Simulation summary

compound, space group, system, method, remark, work function Φ [eV], experiment
RuO2, C2/m, "(100) surface, 20.7 Å film", HSE, -, 6.0, RuO2 (P42/mnm): work function = 4.9 eV
Ta2Nb5, -, "(0001) film, about 13 Å thick ({111} on the underlying cubic axes), with Mo for the outermost Ta", r²SCAN, -, 4.1, -
tetragonal W2B (101), No. 140, 9.0 Å slab, AM05, -, 4.0, -
hexagonal W2MoCrN4 (11-20), No. 187, 4.2 Å slab, GGA-PBEsol, -, 4.2, -
MoAlSb, -, "(100) film, about 9 Å thick", GGA-PBEsol, -, 4.4, -
hexagonal Zr3Mn3Ge2Si (10-10), No. 189, 17.0 Å slab, GGA-PBEsol, -, 3.6, -
MgScCu2, -, "thin film exposing the (10-10) face, thickness ≈ 11 Å, indices referred to the ordered cell", GGA-PBEsol, -, 3.8, -
rhombohedral Ta6Ni7 (10-11), No. 166, 12.3 Å slab, HSE, -, 4.3, -
cubic BaCd (110), No. 221, 11.7 Å slab, GGA-PBEsol, -, 2.6, -
trigonal Co2Ni2Cu (10-10), No. 164, 4.3 Å slab, optPBE-vdW, -, 4.7, -
cubic V3Ir (110), No. 225, 8.4 Å slab, r²SCAN, -, 4.8, -
monoclinic Na3VBr6 (100), No. 5, 6.7 Å slab, GGA-PBEsol, "doubtful: the cells may differ in a second way, such as a distortion that only some of them made, so their differences needn't come from the stated change", 5.0, -
tetragonal TiTaCu (100), No. 129, 9.5 Å slab, WC, -, 3.7, -
monoclinic AgAuCuSn (010), No. 11, 9.0 Å slab, r²SCAN, -, 4.5, -
hexagonal PdNi5 (10-10), No. 189, 11.3 Å slab, HSE, doubtful, 4.3, -
trigonal SrMgZn2Ge2 (11-20), No. 164, 6.4 Å slab, r²SCAN, -, 4.1, -
hexagonal Ti2PtAgAl2 (11-20), No. 187, 8.8 Å slab, r²SCAN, -, 4.7, -
hexagonal YMnC2 (11-20), No. 194, 6.7 Å slab, r²SCAN, doubtful, 2.7, -
La2PdAl6, -, "(10-10) film, about 10 Å thick (on the ordered crystal's own axes), with Ga for the outermost Al", GGA-PBEsol, -, 3.1, -
tetragonal Ca5Ag (110), No. 123, 5.3 Å slab, r²SCAN, -, 2.7, -
tetragonal Rh2ZnIn2 (100), No. 127, 6.5 Å slab, r²SCAN+SOC, -, 4.3, -
monoclinic La2Rh2Zn (001), No. 15, 11.5 Å slab, GGA-PBEsol, -, 3.6, -
trigonal Zr2S (11-20), No. 164, 7.0 Å slab, HSE, -, 3.3, -
ScGaAl, -, "thin film exposing the (001) face, slab thickness of about 8 Å, indexed in the ordered cell, Ga atoms nearest the surface replaced with Ge", GGA-PBEsol, -, 3.3, -